{"compound": "rhombohedral InGa₄PSb₄", "space_group": "R3m, no. 160", "method": "PBEsol", "density of states N(E) averaged over approximately E_F ± 0.2 eV [states/eV per atom]": 0.070}
{"compound": "monoclinic BeZnSTe", "space_group": "Cm, no. 8", "system": "+0.8% biaxial strain parallel to (001)", "method": "r2SCAN", "remark": "doubtful", "directionally averaged hole effective mass (harmonic mean) [m_e]": 0.344}
{"compound": "tetragonal MgCl₂ (anhydrous magnesium chloride)", "space_group": "P4₂/mnm, no. 136", "system": "+1% biaxial strain parallel to (001)", "method": "PBE", "directionally averaged hole effective mass (harmonic mean) [m_e]": 1.642, "total energy per atom referenced to zero strain [meV per atom]": 0.671, "mean in-plane stress (negative in compression) [GPa]": 0.506}
{"compound": "TaMo3", "space_group": "P4/mmm", "method": "r2SCAN", "density of states N(E) averaged over approximately E_F ± 0.2 eV [states/eV per atom]": 0.445}
{"compound": "Fe2BiCl", "system": "sheet", "method": "PBE", "total magnetic moment per atom [μ_B/atom]": 1.27}
{"compound": "NaAg3Li4S4", "space_group": "P-43m", "method": "PBE", "volume per atom [Å^3/atom]": 18.5}
{"compound": "HfSiC2", "space_group": "P3m1", "method": "PBE", "formation energy per atom [eV atom⁻¹]": -0.13}
{"compound": "monoclinic Ce₂Pt₂CdPb", "space_group": "Cm, no. 8", "system": "+3% biaxial strain parallel to (001)", "method": "MACE-MPA-0 (machine-learned potential)", "volume per atom [Å^3/atom]": 25.6}
{"compound": "LiBe2CdGe", "space_group": "P4/nmm", "method": "PET-OMAD-S (machine-learned potential)", "minimum optical phonon frequency ω_min at the Γ point (imaginary modes negative) [cm^-1]": 58.48}
{"compound": "gamma-Si3N4", "space_group": "Fd-3m", "method": "r2SCAN", "structural energy difference relative to the P63/m form [meV per atom]": 167.0}
{"compound": "Sn3GeTe3Se", "space_group": "R3m", "system": "-3% biaxial strain in the (0001) plane", "method": "PBE", "remark": "doubtful: the gap is so narrow that the bands may be crossed or inverted", "calculated smallest valence-to-conduction band gap at the same k-point [eV]": 0.053}
{"compound": "VTe₂ (vanadium(IV) telluride)", "system": "2D sheet, biaxial strain ε_∥ = +3%", "method": "PBEsol", "total magnetic moment per atom [μ_B/atom]": 0.27}
{"compound": "B2 MnNi", "system": "+2.4% biaxial strain parallel to (110)", "method": "PBEsol", "remark": "not the ground state", "density of states N(E) averaged over approximately E_F ± 0.4 eV [states/eV per atom]": 0.827, "max. atomic spin moment m_s [μB]": 3.380}
{"compound": "tetragonal SnCdO₂", "space_group": "P4mm, no. 99", "system": "same cell size and shape as SnZnO₂", "method": "rev-vdW-DF2", "calculated energy gap [eV]": 0.00}
{"compound": "tetragonal Pb₃Au₂O₅F₂", "space_group": "I4/mmm, no. 139", "method": "SevenNet-l3i5 (machine-learned potential)", "remark": "doubtful: it relaxed to a cell whose proportions differ from the given one's by over 8%; without LO-TO splitting", "highest Γ-point phonon frequency [cm^-1]": 546}
{"compound": "tetragonal Pb₂ZrHfO₆", "space_group": "I4mm, no. 107", "method": "HSE06", "calculated energy gap [eV]": 3.23}
{"compound": "monoclinic InGaAlN₃", "space_group": "Cm, no. 8", "method": "PBE", "average electron effective mass [m_e]": 0.15}
{"compound": "monoclinic TiW₃", "space_group": "C2/m, no. 12", "system": "-1% uniaxial strain parallel to [010]", "method": "r2SCAN", "density of states N(E) averaged over approximately E_F ± 0.2 eV [states/eV per atom]": 0.678, "total energy per atom referenced to zero strain [meV per atom]": 1.247, "uniaxial tensile stress (negative in compression) [GPa]": -2.613}
{"compound": "HfWO4", "space_group": "P21", "method": "PET-MAD-S 1.6 (machine-learned potential)", "volume per atom [Å^3/atom]": 10.9}
{"compound": "orthorhombic lanthanum dititanate", "space_group": "Cmc2₁, no. 36", "system": "(001) in-plane biaxial strain of +3%, no out-of-plane cell relaxation", "method": "r2SCAN", "average electron effective mass [m_e]": 1.89}
{"compound": "WO3", "space_group": "P4/nmm", "system": "-2% biaxial strain in the (001) plane", "method": "r2SCAN", "remark": "without LO-TO splitting", "highest Γ-point phonon frequency [cm^-1]": 1120}
{"compound": "B1 columbium carbide", "method": "LDA", "density of states N(E) averaged over approximately E_F ± 0.2 eV [states/eV per atom]": 0.372}
{"compound": "orthorhombic PbSiGe₆", "space_group": "Amm2, no. 38", "system": "+0.8% uniaxial strain parallel to [010]", "method": "PBEsol+D3", "volume per atom [Å^3/atom]": 24.4}
{"compound": "tetragonal trizinc diphosphide", "method": "PBEsol", "cell length a [angstrom]": 7.989, "c-axis lattice parameter [angstrom]": 11.22, "D_calc [g cm⁻³]": 4.786, "⟨d_NN⟩ [angstrom]": 2.343, "shortest Zn nearest-neighbour distance [angstrom]": 2.316, "longest center-to-vertex distance in the Zn coordination polyhedron [angstrom]": 2.556, "experiment": "a = 8.097, c = 11.45 Å (tetragonal), density 4.55 g/cm³ (tetragonal D5_9 type)"}